First-principles data

the reaction SiH3N(CH3)2* → N(CH3)2* + SiH3* on Si-terminated MnP-type RhSi(011) (axes b < a < c) precovered with 12.6 Si per nm², 1.58 nm² cell by optB88-vdW//rev-vdW-DF2 (remark: not checked against measurements; the search may have missed a lower arrangement of the layer) => ΔE_rxn (species adsorbed separately) -0.54 eV
reaction Si2H6* → 2 SiH3* on Si-terminated tetragonal MoSi2(112) precovered with 4.0 N(CH3)2 per nm², supercell area of 1.24 nm² by r²SCAN+rVV10//rev-vdW-DF2 (remark: not checked against measurements; an adsorbed state may be short-lived) => ΔE_rxn (species adsorbed separately) -0.48 eV
pristine anatase TiO₂(001), etch step *Ti + *OH + HCl(g) → *Ti-Cl + H2O(g) (HCl turning OH into H2O; once the site has reacted with 1 HCl), 1.28 nm² supercell by r²SCAN+rVV10 (remark: the surface is metastable, as it has a lower form) => zero-point correction to the adsorption energy before reaction 0.02 eV
otherwise clean 2×1 surface of fully strained Si₀.₅Ge₀.₅(001) on Si, in-plane strain −2.0%, reaction PHC(CH3)3* → PC(CH3)3* + H* (decomposition of an adsorbed fragment; the group's H moves to a surface Ge atom that is three or more bonds from its site, and its P atom bonds to a surface Si atom that is two bonds from its site) at the two atoms of one dimer (Si-PHC(CH3)3 and Si-H), 2.36 nm² supercell by transition-state theory on rev-vdW-DF2//r²SCAN+rVV10 (remark: r2SCAN+rVV10 missed its lab check on barriers; may be too high, as neighbouring dimers tilt alike at a saddle; one random arrangement of the alloy) => log k (base 10, s⁻¹), 400 °C 6.2, log k (base 10, s⁻¹), 600 °C 7.7, log k (base 10, s⁻¹), 800 °C 8.7, log k (base 10, s⁻¹), 1000 °C 9.4
m-O₂Zr, Ir at the Zr position, charge +1, spin 1, about C1 symmetry, nucleus: Zr with 7 O at 2.02 to 2.37 Å, 3.43 Å from the atom with the most spin by DD-PBE0 on HSE06 geometries (remark: hardly checked against measurements for such a metal; the ground state is unsure; the isotropic part lacks core polarization) => Zr-91 spin-dipolar hyperfine constant A_dip (A∥ = A_iso + 2A_dip) -0.77 MHz
gaseous SbI, name: antimony monoiodide by G0W0@ωB97X-D3(BJ)//ωB97X-D3(BJ) (remark: not checked against measurements) => E_B of occupied level 7 (numbered from the HOMO, degenerate levels grouped) 21.4 eV
dissociation of adsorbed Al(CH₃)₂Cl into adsorbed Al(CH₃)Cl and CH₃ on the Al/Ni-terminated NiAl(110) surface already bearing 7.5 CH₃ per nm², supercell area of 0.94 nm² by harmonic transition-state theory on r²SCAN+rVV10//rev-vdW-DF2 (remark: the same calculation in rev-vdW-DF2 missed its lab check on clean surfaces' barriers; an adsorbed state may be short-lived; the layer has a lower arrangement that the search missed; the barrier may be far too high, as the path may not begin at the reactant's lowest pose; the saddle has no imaginary mode on a rigid slab; the layer rearranges into a higher form than its reference, and a lower one may exist; may be too fast, as any rise to the separated fragments isn't counted) => base-10 logarithm of the forward reaction rate constant in s⁻¹ at 200 °C -1.4, base-10 logarithm of the forward reaction rate constant in s⁻¹ at 300 °C 0.5, base-10 logarithm of the forward reaction rate constant in s⁻¹ at 400 °C 1.8
BH₃ on Mo(110) with 6.2 preadsorbed I atoms per nm², supercell area of 1.12 nm² by RPBE//rev-vdW-DF2 (remark: the same calculation in rev-vdW-DF2 missed its lab check on clean surfaces) => E_ads (negative if bound) -1.26 eV, adsorption energy relative to that on the clean surface (positive = destabilized) 1.18 eV
S at the Ru(0001)/TiN(001) coincidence interface, 1 solute per 1.01 nm², 16:11 surface unit cell match, twist angle 4.3°, TiN strain 3.1% and -0.2% by RPBE (remark: the same calculation in r2SCAN missed its lab check; an idealized interface, with no sites tried inside the TiN) => change in Griffith work of interfacial separation per solute atom (Rice-Wang, negative if embrittling), solute on the TiN fracture surface -0.43 eV
monoclinic HfO₂ (space group P2₁/c), vacant O site next to W at the Hf position, charge 0, spin 1, on the O site with 4 Hf at a mean 2.20 Å, about C1 symmetry, nucleus: Hf with 6 O at 2.01 to 2.27 Å, 3.32 Å from the atom with the most spin by PBEsol on HSE06 geometries (remark: hardly checked against measurements for such a metal; the isotropic part lacks core polarization) => A_iso(¹⁷⁷Hf) -7.09 MHz, ¹⁷⁷Hf dipolar HFC A_dip (A∥ = A_iso + 2A_dip) -0.65 MHz
rutile O₂Sn, Ru at the Sn position, charge +1, spin 3/2, about D2h symmetry, nucleus: Sn with 6 O at 2.04 to 2.12 Å, 3.2 Å from the atom with the most spin, mean of 2 alike by r²SCAN on HSE06 geometries => Voronoi spin population of the atom 0.013 electrons
alpha-quartz SiO2 (space group P3221), P on Si's site next to S on O's site, charge 0, spin 1/2, about C1 symmetry, nucleus: O with 2 Si at 1.61 Å, 4.81 Å from the atom with the most spin by PBEsol on HSE06 geometries (remark: this charge is never the stable one) => ¹⁷O isotropic hyperfine coupling constant -10.2 MHz, ¹⁷O anisotropic hfi parameter (A∥ − a)/2 -1.75 MHz, nuclear quadrupole coupling constant of ¹⁷O -5.32 MHz, Voronoi spin population of the atom 0.018 electrons